DFT results

| compound | system | functional | remark | surface excess stress parallel to the cell edge of length 5.08 Å (positive values indicate tension) [N/m] | surface stress in the in-plane direction orthogonal to the 5.08 Å edge of the surface cell (positive values tensile) [N/m] | absolute off-diagonal component of the surface stress tensor, with one axis along the 5.08 Å cell edge [N/m] |
|---|---|---|---|---|---|---|
| Pca2_1 ZrO2 (010) slab in vacuum (7 cation layers) | c as the polar axis, unpassivated | r2SCAN+rVV10 | not checked against measurements | 0.45 | 3.53 | 3.08 |